| Crystal | Case | Method | Remark | Result |
|---|---|---|---|---|
| hydroxylated α-cristobalite SiO$_2$(101) (single silanols, 4.9 OH/nm²) | band of the O-H stretch of weakly hydrogen-bonded OH bonded to Si (the higher in wavenumber of 2 such; 2 modes per cell) at the reacting site after the step Sn-O-H* + HfCl4 → Sn-O-HfCl3* + HCl (earlier: SnCl4 binds at O-H and loses Cl as HCl, then H2O replaces the grafted group's Cl with OH, releasing HCl (three times)), 1.6 nm² cell | r2SCAN+rVV10 | the product may have lower forms | d$_{avg}$ of the bonds involved in the stretching mode 0.965 angstrom; Cartesian IFC between the bonded atoms in the bond direction 48.7 eV/Å²; HB length (H...O) 2.58 angstrom |
| monoclinic HfO$_2$ | (N$_\text{i}$–Ti$_\text{Hf}$) defect complex, net spin 1 μB at charge 0 and 0 μB at charge -1 | HISS | one charge is never the lowest (negative U); such values missed their lab check | E$_{em}$^vert (e⁻ capture, initial q = 0) 1.79 eV; vertical photoionisation energy for electron release from charge state -1 5.04 eV |